Simulation summary

We ran HSE12 on a (10-10) slab of CsKNa2Te2 [P-3m1, No. 164] (13.9 Å slab) and found that its theoretical band gap is 2.21 eV.
We ran DFT-HSE06 on Zr substituting for Bi (site 1 of 2) in rhombohedral BaBiO3 [R-3] (1 in 8) and found that its theoretical widest gap near the Fermi level is 0.287 eV and its theoretical gap between filled and empty levels is 0.000 eV.
We ran DFT-PBEsol on a (001) slab of Co3PdNi [Cmcm, No. 63] (8.1 Å slab) and found that its mean distance to the nearest neighbour is 2.411 Å, its distance between the film's outermost nuclei is 6.541 Å and its shortest distance between two atoms is 2.360 Å.
When a (11-20) slab of Au2SbTe [R-3m, No. 166] (4.0 Å slab) is calculated with DFT-r2SCAN, the work function is 4.69 eV.
We ran TM on Ir substituting for Ti in 1T-TiSe2 [P-3m1] (1 in 9) (remark: doubtful: the average over energy may be far from the value at the Fermi level itself, and can even change the other way) and found that its density of states within about 0.4 eV of the Fermi level is 0.257 states/eV per atom.
When Fe8Ni2In3Ga [Pm] is calculated with SOGGA11, the net magnetic moment is 1.24 μB/atom.
When a Ga_{Si} center in ScZr4TiSi4 [P4/m, No. 83] (site fraction 1/16) is calculated with DFT (LDA), the density of states within about 0.4 eV of the Fermi level is 0.857 states/eV per atom.
When a neutral Hf_{Ga} center in HfCo2Ga [Fm-3m, No. 225] (32-atom cell, chemical potentials of the pure elements) is calculated with DFT-PBEsol, the formation energy is 1.00 eV.
We ran BEEF-vdW on InGaAl6Sb8 [Cm] and found that its hole mass (harmonic mean over directions) is 0.118 m_e and its energy of mixing from InAl3Sb4 and GaAl3Sb4 in the P3m1 structure is -0.084 meV/atom.
When a Zn_{Ag} center in NaAgIn2Te4 [I-4, No. 82] (site fraction 1/4) is calculated with DFT-PBEsol, the substitution energy is 0.17 eV.
When a Ga_{Ge} center (site 1 of 2) in SrLaRu2Ge2 [P4mm, No. 99] (site fraction 1/8) is calculated with DFT-PBEsol, the substitution energy is 0.56 eV.
When a (001) slab of TiTaSb [I4/mmm, No. 139] (14.3 Å slab) is calculated with DFT-r2SCAN, the mean distance to the nearest neighbour is 2.839 Å, the distance between the film's outermost nuclei is 11.59 Å and the shortest distance between two atoms is 2.810 Å.